Simulation summary

the second transition state in the aqueous cleavage of the Ge-O bond of GeH(SiH3)2-OH (a cluster model of SiGe) by water, 3 further explicit waters, in pure water, associative path; at this point: Ge-O breaks and 2 H transfers by B3LYP-D4/C-PCM => Ge–O(leaving group) distance 2.280 Å, magnitude of the unstable-mode frequency 252 cm^-1